At the PBE+U level, MgMnO2 (C2/c) shows a volume of 10.6 Å³/atom.

According to r²SCAN+rVV10, Rb2PbCrCl6 (P-1) has a net magnetic moment μ of 0.00 μB/atom.